DFT results

VGa2I8 (C2/m); r2SCAN+U+rVV10 shifted to the HSE06 gap; refractive index at long wavelengths 2.13; electronic permittivity 4.53; refractive index at 589 nm 2.23; birefringence at long wavelengths 0.129; birefringence at 589 nm 0.163; onset of direct absorption at 1 per μm 2.97 eV
Ce2CaCs2Se6 (C2/m); r2SCAN+rVV10 shifted to the HSE06 gap; refractive index at long wavelengths 2.33; electronic permittivity 5.43; refractive index at 589 nm 2.82; birefringence at long wavelengths 0.226; birefringence at 589 nm 0.599; onset of direct absorption at 1 per μm 2.18 eV
Ag2Tl2GeTe4 (Fmm2); r2SCAN+rVV10 shifted to the HSE06 gap; refractive index at long wavelengths 3.56; electronic permittivity 12.7; refractive index at 589 nm 3.91; birefringence at long wavelengths 0.260; birefringence at 589 nm 0.766; onset of direct absorption at 1 per μm 1.18 eV
In2MnF8 (C2/m); r2SCAN+U shifted to the HSE06 gap; refractive index at long wavelengths 1.52; electronic permittivity 2.31; refractive index at 589 nm 1.54; birefringence at long wavelengths 0.038; birefringence at 589 nm 0.043; Abbe number 49